Computed values

| formula | space group | system | method | result |
|---|---|---|---|---|
| Cu2ZrS3 | C2/m | - | SevenNet-l3i5 (machine-learned potential) | bulk modulus B 48 GPa |
| ordered Mn2Ga0.5Al0.5 | Cmmm, No. 65 | - | r²SCAN | mean atomic volume 11.3 Å³ per atom |
| TiNb2Ni3Cu3Al3 | Imm2, No. 44 | - | r²SCAN | mean separation ⟨d⟩ between niobium and its 8 closest neighbors 2.606 Å |
| SrCuGa2Al intermetallic | I-4m2, No. 119 | Ge-for-Ga substitution, 1 in 10 | GGA-PBEsol | substitution energy E_sub -0.28 eV |